Calculations on a (10-10) film of TaCrGe (about 12 Å thick (on the ordered crystal's own axes)) with HISS yield a density of states within about 0.2 eV of the Fermi level of 0.210 states/eV per atom, a spin polarisation near the Fermi level of -17.39 % and a largest spin moment on one atom of 3.162 μB.

Calculations on the (11-20) surface of Ti2AgAl3 (P3m1) (7.3 Å thin film) with HSE12s yield a density of states within about 0.2 eV of the Fermi level of 0.525 states/eV per atom.

With DFT-HSE06, we obtain for NbNi2Al3 (P4/mmm) a density of states within about 0.2 eV of the Fermi level of 0.266 states/eV per atom.

Calculations on the (110) surface of LaYRuCu (F-43m) (12.2 Å film) with DFT-r2SCAN yield a density of states within about 0.2 eV of the Fermi level of 0.595 states/eV per atom.

Calculations on Ta5W4Al (P4/mmm) with DFT-r2SCAN yield a density of states within about 0.2 eV of the Fermi level of 0.537 states/eV per atom.

With MS1, we obtain for CoPt3Ni2 (C2/m) a density of states within about 0.2 eV of the Fermi level of 0.853 states/eV per atom, a spin polarisation near the Fermi level of -50.51 % and a largest spin moment on one atom of 2.052 μB.

Calculations on Zr2Ni4ZnAl (P-3m1) with r²SCAN-L yield a density of states within about 0.2 eV of the Fermi level of 0.700 states/eV per atom.

With DFT-r2SCAN, we obtain for the (100) surface of Sc5AsSe4 (Immm) (7.6 Å thin film) a density of states within about 0.2 eV of the Fermi level of 0.644 states/eV per atom.

Calculations on La5AgZn4 (P4/mmm) with DFT-PBEsol yield a density of states within about 0.2 eV of the Fermi level of 1.054 states/eV per atom, a shear modulus (Hill average) of 24.38 GPa, a Young's modulus (Hill average) of 63.51 GPa, an elastic constant C11 of 73.10 GPa, an elastic constant C12 of 44.23 GPa and an elastic constant C13 of 44.65 GPa.

Calculations on the (010) surface of CaMg2Rh (Pnma) (11.7 Å thin film) with HISS (remark: doubtful) yield a density of states within about 0.2 eV of the Fermi level of 0.420 states/eV per atom.

Calculations on the (100) surface of Y2Pd2Cu3 (C2/m) (4.4 Å thin film) with DFT-PBEsol yield a density of states within about 0.2 eV of the Fermi level of 0.458 states/eV per atom.

Calculations on the (001) surface of PdHg (P213) (13.0 Å film) with r²SCAN+D3(BJ)-ATM+SOC yield a density of states within about 0.2 eV of the Fermi level of 0.288 states/eV per atom.

Calculations on a slab cut parallel to the (0001) plane of MgAg3In3 (thickness t ≈ 11 Å (ordered-cell indices), Zn substitution at the outermost In sites) with DFT-r2SCAN yield a density of states within about 0.2 eV of the Fermi level of 0.418 states/eV per atom.

Calculations on the (010) surface of La3Al3Si (Imm2) (11.0 Å thin film) with DFT (LDA) yield a density of states within about 0.2 eV of the Fermi level of 0.876 states/eV per atom.

With DFT-PBEsol, we obtain for the (100) surface of V2O3 (C2/m) (14.9 Å thin film) a density of states within about 0.2 eV of the Fermi level of 0.490 states/eV per atom.

With DFT-r2SCAN, we obtain for the (110) surface of Ti2WAl (Fm-3m) (4.5 Å thin film) a density of states within about 0.2 eV of the Fermi level of 1.484 states/eV per atom.

With DFT-HSE06, we obtain for the (110) surface of TiMo2 (I4/mmm) (8.8 Å thin film) a density of states within about 0.2 eV of the Fermi level of 0.631 states/eV per atom.

Calculations on the (10-10) surface of MgRuAs (P-62m) (5.8 Å thin film) with DFT-HSE06 yield a density of states within about 0.2 eV of the Fermi level of 0.385 states/eV per atom.

Calculations on the (010) surface of YPt2In (P21/m) (8.7 Å film) with DFT-PBEsol yield a density of states within about 0.2 eV of the Fermi level of 0.456 states/eV per atom.

With DFT-HSE06, we obtain for MgZr4Rh5 (P4/mmm) a density of states within about 0.2 eV of the Fermi level of 0.596 states/eV per atom.

With WC, we obtain for the (001) surface of AuSnSb (P2_13) (10.0 Å thin film) a density of states within about 0.2 eV of the Fermi level of 0.350 states/eV per atom.

Calculations on Mg2PdBi (P4/mmm) with r²SCAN-L yield a density of states within about 0.2 eV of the Fermi level of 0.393 states/eV per atom.

Calculations on the (111) surface of Ti3In (Pm-3m) (11.9 Å film) with DFT-r2SCAN yield a density of states within about 0.2 eV of the Fermi level of 1.411 states/eV per atom.

Calculations on the (100) surface of Pt4Pd4Bi (I4/mmm) (4.2 Å film) with DFT-r2SCAN yield a density of states within about 0.2 eV of the Fermi level of 1.605 states/eV per atom.

Calculations on RhSn2 (I4/mcm) with DFT-PBEsol yield a density of states within about 0.2 eV of the Fermi level of 0.393 states/eV per atom.

Calculations on the (11-20) surface of Ru5Co2 (R-3m) (6.6 Å film) with DFT-r2SCAN yield a density of states within about 0.2 eV of the Fermi level of 1.106 states/eV per atom, a spin polarisation near the Fermi level of -12.75 % and a largest spin moment on one atom of 1.989 μB.

With DFT-HSE06, we obtain for the (110) surface of IrPtSi (F-43m) (11.9 Å thin film) a density of states within about 0.2 eV of the Fermi level of 0.313 states/eV per atom.

Calculations on the (100) surface of BaMgPt2Al (I-4m2) (8.6 Å thin film) with rVV10 (remark: doubtful) yield a density of states within about 0.2 eV of the Fermi level of 0.478 states/eV per atom.

With DFT-r2SCAN, we obtain for a (100) film of ZrAu2Al2 (about 8 Å thick, with Sn for the outermost Al) a density of states within about 0.2 eV of the Fermi level of 0.505 states/eV per atom.

Calculations on the (101) surface of LuPb2 (I4/mmm) (10.9 Å thin film) with DFT-r2SCAN (remark: doubtful) yield a density of states within about 0.2 eV of the Fermi level of 0.782 states/eV per atom.

With HSE03, we obtain for the (100) surface of LaCoGe3 (I4mm) (6.5 Å film) a density of states within about 0.2 eV of the Fermi level of 0.339 states/eV per atom.

Calculations on the (10-10) surface of ordered CaCu2Si0.5Ge0.5 (P-3m1) (10.6 Å thin film) with optB88-vdW (remark: doubtful) yield a density of states within about 0.2 eV of the Fermi level of 0.447 states/eV per atom.